Within PBE0-D3(BJ), the gas-phase reaction AsH2(tBu) → AsH + isobutane (remark: not checked against measurements) is found to have a reaction enthalpy at 298 K of 128.5 kJ/mol and a reaction entropy at 298 K and 1 bar of 146 J/(mol K).
A complex of phosphorus incorporated on the silicon sublattice and a carbon self-interstitial in 4H-silicon carbide (4H polytype, charge 0, spin 1/2, on the hexagonal site of Si, about Cs symmetry, nucleus: C with 4 Si at 1.85 to 1.89 Å, 3.76 Å from the atom with the most spin, mean of 2 alike) was studied in DD-PBE0 on HSE06 geometries, where its isotropic ¹³C hyperfine coupling a equals 22.5 MHz, its axial ¹³C hyperfine coupling b (A∥ = a + 2b) equals 2.22 MHz and its net spin on the atom (in its Voronoi cell) equals 0.023 electrons.
An O atom (bonded to 1 Ga and 2 Zn at 1.89 to 1.95 Å) in amorphous 1:1:2 indium-gallium-zinc oxide (pristine, quenched model 4) was studied in LAK on r2SCAN geometries (remark: such values missed their lab check; a learned potential made the glass), where its quadrupole coupling C_Q of ¹⁷O equals 4.49 MHz.
an isolated pair of neutral Se and Te atoms (lowest electronic state found, spin-unrestricted) was studied in scalar-relativistic r2SCAN (remark: spin-contaminated, so the true ground state's may differ), where its net number of unpaired spins (0.35 Å apart) equals 0.00 and its net number of unpaired spins (0.4 Å apart) equals 0.00.